Simulation summary

We ran r²SCAN+rVV10 on the ligand transfer F* + AlCl(CH3)2 → Cl* + AlF(CH3)2, which hands Cl to a top Hf atom (originally bonded to 6 F) on HfF4 in amorphous form (lateral cell area of 1.39 nm²) (remark: one site of one small amorphous model) and found that its bond distance of the new Cl–Hf bond in the final state is 2.32 Å.